First-principles data

| Compound | Space group | Case | Method | Remark | Result |
|---|---|---|---|---|---|
| chlorine substituting for oxygen in amorphous indium gallium oxide with In:Ga = 1:5 | - | at an O site originally bonded to Ga at 1.87 Å, Ga at 1.89 Å, In at 2.13 Å, Fermi level at the conduction band minimum, against ½Cl2 and ½O2 | HSE06 | a learned potential made the glass; not checked against measurements; one site in one model; includes a lasting rearrangement of the glass | E^f (q = +1) 2.35 eV; E^f (q = -1) 3.02 eV |
| Ru_Mo substitutional defect in amorphous MoN | - | mean over sites | r²SCAN | not checked against measurements; a learned potential made the glass | substitution energy relative to bulk Ru and bulk Mo 1.27 eV |
| strontium-doped Hf0.5Zr0.5O2, monoclinic P21/c polymorph, 3.12% cation-site substitution, 1.56% of O sites vacant as compensation | - | clamped to the polar phase's (001) plane at 0% biaxial strain, in its own lowest orientation, one quasi-random Zr16Hf15SrO63 cell | PBEsol | not checked against measurements | theoretical energy gap (counting any defect levels) 3.8 eV |
| ruthenium aluminide | Pm-3m | in uniaxial strain normal to (100), lateral lattice held | r²SCAN | run without spin, though a magnetic state lies lower at the highest stress; past the first instability in r2SCAN | min. Ru-Al distance at max. stress (neighbors defined at zero strain) 2.8 angstrom; longest Ru-Al distance at maximum stress among pairs that are neighbours in the undeformed lattice 2.80 angstrom |
| self-trapped holes (a peroxide at charge +2) in amorphous In-Ga-Zn oxide (In:Ga:Zn = 3:2:1) | - | on atoms within a few Å of an O site at the top of the valence band, originally bonded to Zn at 1.89 Å, Zn at 1.95 Å, In at 2.00 Å, Fermi level at the conduction band minimum, against the perfect film | r²SCAN | a learned potential made the glass; not checked against measurements, and a related check on crystals missed; a single hole may be bound too weakly; one site in one model; a lower form of another sort isn't counted; the holes would rather be in the valence band | E^f (q = +1) 1.68 eV |
| N vacancy near the SiO2/polar-GaN interfaces | - | 1.3 Å into the GaN from interface 1, the Ga face, (0001), of GaN against SiO2, at a site bonded to 4 Ga | HSE06 | one site in one model | net spin magnetic moment in charge state -3 0.00 Bohr magnetons; nearest Ga–Ga spacing across the vacancy for q = -3 2.40 angstrom |
| all-amorphous HfO2-on-SiO2 stack | - | Si atom (bonded to 4 O at 1.58 to 1.77 Å; 2.4 Å from the defect's centre; 5.3 Å into the amorphous SiO2 from the interface) at interstitial H (charge +1; 5.7 Å into the amorphous SiO2 from the interface) in a stack | HSE06 | one small model of the interface | ground-state intrinsic atomic orbital (IAO) charge on the silicon atom 1.85 e |
| PH3 on C(100)-(2×1):H with one H per dimer carbon | - | coverage 0.99 per nm², intact | ωB97M-V//r2SCAN+rVV10 | not checked against measurements | adsorbate binding energy E_b (more negative = stronger binding) -0.19 eV |
| Ir4Sn4Sr3 | I-43m | r2SCAN structure | LAK | - | average Fermi velocity 2.79 ×10⁵ m/s |
| gaseous ScH2⁻ | - | singlet, anion of: scandium dihydride | ωB97X-D3(BJ) | - | energy of zero-point vibrations 0.184 eV |
| dissociation step Al(L)I* → Al(L)* + I* (L = N,N'-dimethylacetamidinate) on the Al/Rh-terminated RhAl(110) slab | - | Me-amd: N,N'-dimethylacetamidinate | rev-vdW-DF2 | this method missed its lab check; a pose with a barely broken bond is lower | forward activation barrier from the adsorbed reactant 0.01 eV |
| bare Ru(0001) | - | ordered monolayer of the carboxylic acid C5H10O2 (R-COOH → RCOO* + ½ H2, R = butyl), 5.29 molecules per nm², 1 per cell | rev-vdW-DF2 | this kind of calculation missed its lab check; such tilts were far too large | tail tilt angle θ from the surface normal 31 degrees |
| (212) twin boundary in rutile TiO2 | - | - | r²SCAN | not checked against measurements; may depend on the cell's size | separation work 1.50 J m-2 |
| CuI adsorbed on Al-terminated θ-CuAl2(001) precovered with 10.9 Al per nm² | - | 1.46 nm² cell | rev-vdW-DF2 | an adsorbed state may be short-lived; it may split as it lands | net QTAIM charge on the adsorbate -1.90 e; work function change upon adsorption, ΔΦ 0.25 eV; highest harmonic vibrational frequency of the adsorbate 171 cm⁻¹ |
| the gas-phase dissociative ionization e⁻ + VOBr2 → VBr2 + O⁺ + 2 e⁻ | - | - | B2GP-PLYP-D3(BJ)//ωB97X-D3(BJ) | not checked against measurements | thermodynamic energy threshold E_thr at 0 K 19.85 eV |
| a-In–Ga–Zn–O with cation ratio In:Ga:Zn = 2:2:1 | - | O atom (bonded to 2 In and 1 Ga; 3.17 Å from the defect) at interstitial H (charge +1; as a hydroxyl; nearest metals Ga at 2.4 Å, Ga at 2.4 Å, In at 2.9 Å, In at 3.1 Å and Ga at 3.1 Å) | r²SCAN | not checked against measurements; a learned potential made the glass; without the cell's charged background, about 0.2 eV higher per unit of positive charge; with the core hole its sign may differ | O 1s XPS binding energy shift (initial-state approximation) referenced to the mean of all O sites in the defect-free film -0.23 eV; initial-state O 1s core-level shift (CLS) from the same atom's binding energy in the pristine structure 0.09 eV |
| amorphous In-Ga-Zn oxide (In:Ga:Zn = 10:1:1) | - | O atom (neighbours In at 2.07 Å (which has 5 O), In at 2.15 Å (6 O), In at 2.19 Å (6 O)), defect-free, quenched sample 2, 1 eV broadening, energy scale calibrated to ZnO's measured peak | r2SCAN with a full core hole | such values missed their lab check; a learned potential made the glass | O K-edge XANES onset energy at σ = 0.25 Mb 531.09 eV; E_centroid (O K-edge XAS, 528–548 eV) 538.09 eV; O K-edge XANES peak energy (peak 1 of 3) 533.0 eV; O K-edge NEXAFS peak energy (2nd peak out of 3) 539.0 eV; O K-edge absorption peak energy (3rd of 3 peaks) 541.6 eV |
| clean (111) surface of platinum | - | reaction MoCl5 → MoCl4* + Cl* at a full inhibitor layer of aniline (bound by aniline → aniline*; 1.8 per nm²), less one molecule per cell,, 1.67 nm² cell, gas at 10 Pa | transition-state theory on r2SCAN+rVV10 | not checked against measurements; the product can fall back, so it assumes a further step that takes 1 s; with estimated vibrations | base-10 logarithm of the per-site net rate in s⁻¹ at 250 °C, assuming no competing reactions -0.6; base-10 logarithm of the per-site net rate in s⁻¹ at 400 °C, assuming no competing reactions -0.3; base-10 logarithm of the per-site net rate in s⁻¹ at 550 °C, assuming no competing reactions -0.1 |
| bare TiN(100) | - | reaction Ru(dmbd)(CO)3 → Ru(dmbd)(CO)2* + CO* (Ru(dmbd)(CO)3 = tricarbonyl(2,3-dimethylbutadiene)ruthenium) at a full inhibitor layer of butanal (bound by butanal → C4H7O* + ½ H2; 5.6 per nm²), 1.78 nm² cell | r2SCAN+rVV10 | not checked against measurements; a higher saddle may lie on the way; from a constrained structure, not a true saddle; the inhibitors move aside, over an unknown barrier; the true top may be higher | E_TS relative to the separated reactants 2.36 eV; activation barrier from the adsorbed state 2.97 eV; change in transition-state energy on inhibition, inhibited minus uninhibited, most favourable site on each surface 3.35 eV |
| one B atom filling a monovacancy 4.3 Å beneath the Rh(111) surface | - | B relaxes off the site | RPBE on rescaled rev-vdW-DF2 geometries | the same calculation in rev-vdW-DF2 missed its lab check on pure metals | E_form(B_Rh) with respect to BH3(g) − 3/2 H2(g) and solid Rh 0.30 eV |
| Si4O5N2 (amorphous) | - | reaction Si-O + NH3 → Si-NH2 + H-O of one molecule with one Si-O bond, at one 1.61 Å bond picked as typical, with the attacked Si bonded to 3 O and 1 N, and the leaving O to 2 Si at an angle of 149° to the bond | r2SCAN+rVV10 | a learned potential made the glass; other bonds change too | ΔZPE of reaction (vs. free molecule + bare glass) 0.16 eV |
| SiH(NMe2)3 adsorbed on α-cristobalite SiO2(101) with 4.9 single silanols per nm² | - | coverage 0.61 per nm², intact | RPBE-D3//r2SCAN+rVV10 | the same calculation in r2SCAN+rVV10 missed its lab check | adsorbate binding energy E_b (more negative = stronger binding) -0.88 eV |
| a-Si3N4 with 4.3 NH2/nm² and 4.3 NH/nm² | - | reaction Mo(PhEt)2 → Mo(PhEt)* + PhEt (Mo(PhEt)2 = bis(ethylbenzene)molybdenum) at a full inhibitor layer of acetylacetone (enol) (bound by Hacac + NH2* → C5H7O2* + NH3; 3.4 per nm²), less one molecule per cell,, 1.16 nm² cell | r2SCAN+rVV10 | not checked against measurements; from a constrained structure, not a true saddle; its edge-sharing tetrahedra may be unusually reactive; one patch of a glass that a learned potential made; the slab has a lower form; the true top may be higher | E_TS relative to the separated reactants 2.50 eV; change in transition-state energy on inhibition, inhibited minus uninhibited, most favourable site on each surface 1.70 eV |
| Cl at an interstitial site in amorphous In-Ga-Zn oxide (In:Ga:Zn = 1:4:1 at. ratio) | - | at a site where it rests at charge -1 as a chloride ion, with Cl bonded to Zn at 2.46 Å, In at 2.79 Å, In at 2.89 Å, Fermi level at the conduction band minimum, against ½Cl2 | HISS | a learned potential made the glass; not checked against measurements; one site in one model; includes a lasting rearrangement of the glass | E^f (q = -1) -1.21 eV |
| Ga dangling bond (backed by three N) with added H near the interface of SiO2 on the polar faces of Al0.25Ga0.75N | - | 0.5 Å into the Al0.25Ga0.75N from interface 1, the metal face, (0001), of Al0.25Ga0.75N against SiO2 | HSE06 | one site in one model; shallow levels aren't counted; a lower structure may be missing; the passivant doesn't stay bonded at the defect; the defect moves or rebonds away from this site | thermodynamically stable charge state for E_F at the Al0.25Ga0.75N valence band maximum 2 e; thermodynamically stable charge state at E_F = E_CBM in Al0.25Ga0.75N 0.00 e |
| adatom of W on the Se face of free-standing Janus 2H-WSSe monolayer | - | - | HSE06 | the same atoms are lower as another defect; not checked against measurements | binding energy of the free neutral atom to the sheet (positive if bound) 0.54 eV |
| aqueous-phase ligand exchange between [SnF4(H2O)2] and F⁻ yielding [SnF5(H2O)]⁻ + H2O | - | - | ωB97M-V/SMD//B3LYP-D4 with 12 explicit outer waters plus a DLPNO-CCSD(T) correction found without them | the same calculation in ωB97M-V/SMD missed its lab check; the method's mean absolute error on like measurements is 2.3 log units | base-10 logarithm of the binding constant K at 25 °C 6.2 |
| H-terminated Si(001)-(2×1) with one subsurface Ge atom directly below the reaction site | - | reaction Si3H8(g) + H* → SiH3* + Si2H6(g) (exchange with a surface group; the molecule's Si atom gives one of its own H atoms to the leaving group, and takes the surface's) at a surface Si atom, 2.36 nm² cell | transition-state theory on r2SCAN+rVV10 | not checked against measurements; a higher saddle may lie on the way; a lower path may exist | log10 of the gas-surface reaction rate in s⁻¹ per free site at a reactant gas pressure of 1 Torr and 400 °C -10.3; log10 of the gas-surface reaction rate in s⁻¹ per free site at a reactant gas pressure of 1 Torr and 600 °C -7.6; log10 of the gas-surface reaction rate in s⁻¹ per free site at a reactant gas pressure of 1 Torr and 800 °C -5.9; log10 of the gas-surface reaction rate in s⁻¹ per free site at a reactant gas pressure of 1 Torr and 1000 °C -4.7; log10[k(400 °C)/s⁻¹], starting from the adsorbed state -1.3; log10[k(600 °C)/s⁻¹], starting from the adsorbed state 1.9 |
| parallel bilayer of SnS2 on HfS2 in AbC CaB stacking | - | sites lettered from the bottom, anions in capitals, strained to a common lattice | optB86b-vdW | not checked against measurements; sensitive to the choice of valence shells | ΔE_stack vs. AbC AbC 75.76 meV per unit cell; interlayer separation measured between the facing planes of atoms 3.566 angstrom |
| wurtzite GaN with Lu on 16.7% of the cation sites | - | (0001) film at -3% biaxial strain, one quasi-random Ga40Lu8N48 cell, single domain | r²SCAN | not checked against measurements | piezoelectric coefficient e33 0.53 C/m2; piezoelectric coefficient e31 -0.63 C/m2; piezoelectric coefficient e15 -0.47 C/m2; effective e31 of a clamped film -0.82 C/m2 |
| fragmentation of CCHCHC* into surface-bound CHCHC and C on the silicon/titanium-terminated (131) plane of C54 TiSi2 (unit cell with a < b < c) | - | - | harmonic transition-state theory on r2SCAN+rVV10//rev-vdW-DF2 | the same calculation in rev-vdW-DF2 missed its lab check on barriers; the saddle has no imaginary mode on a rigid slab; the barrier may be too low, as DFT didn't follow the whole path | base-10 logarithm of the forward reaction rate constant in s⁻¹ at 200 °C -4.0; base-10 logarithm of the forward reaction rate constant in s⁻¹ at 300 °C -1.0; base-10 logarithm of the forward reaction rate constant in s⁻¹ at 400 °C 1.1 |
| polar o-phase (Pca21) HfO2 (001) film with 8 layers of metal ions and vacuum on both sides | - | polar axis c, with 2 × (O replaced by 2 F) on each face per 26 Å² cell, faces named by its polarization as cut | LDA on r2SCAN+rVV10 geometries | not checked against measurements | E(parent bulk) − E(monoclinic P21/c bulk) 48.6 meV per cation |